First-principles data

When the Hf site occupied by La in a stack of amorphous HfO2 between two TiN(001) contacts with an extra 5.2 O per nm² (2.9 Å from the terminating plane of the electrode at interface 1, local bonding 1 N + 7 O, density per area 8.6×10¹³ cm⁻²) is calculated with DFT-HSE06 (remark: one site in one model; includes a wider rearrangement of the stack; a hybrid's energy for a metal is a doubtful reference; not checked against measurements), the formation energy at the electrode Fermi level, referenced to dhcp La and hcp Hf is -0.01 eV.